Computed values

L12 Ni3Fe (Pm-3m), neutral H interstitial, 32-atom cell, Ni-rich / PET-OMat-S (machine-learned potential) / ΔEf 0.1 eV
tantalum pentoxide (Cmmm, no. 65), neutral copper interstitial, 42-atom supercell at +1.5% equibiaxial strain parallel to (001), Ta-rich growth conditions / GGA-PBE / ΔEf 2.3 eV
Sr₂ZrTiO₆ (I4/m, no. 87), neutral strontium vacancy defect, 30-atom supercell, elemental reference states / GGA-PBEsol / ΔEf 8.9 eV
HfSnO₄ (P-42₁m, no. 113), neutral hafnium vacancy defect, 48-atom supercell, elemental reference states / GGA-PBEsol / ΔEf 17.7 eV
ZnHgSeTe (R3m, no. 160), neutral antisite tellurium on the selenium sublattice, 28-atom supercell, elemental reference states / GGA-PBE / ΔEf 0.1 eV
Sn₂SSe (R-3m, no. 166), neutral sulfur vacancy defect, 28-atom supercell, elemental reference states / DFT-LDA (remark: doubtful: it includes the strain energy of another functional's geometry) / ΔEf 2.5 eV
Nb₄CN₃ (Cm, no. 8), neutral nitrogen vacancy defect (site 3 of 3), 24-atom supercell, elemental reference states / RPBE (remark: doubtful: it includes the strain energy of another functional's geometry) / ΔEf 3.8 eV
GeBiSb3Te7 (P3m1), neutral Te vacancy (site 5 of 7), 36-atom cell, from the pure elements / PET-OMAD-S (machine-learned potential) (remark: doubtful: it includes the strain energy of another functional's geometry) / ΔEf 1.8 eV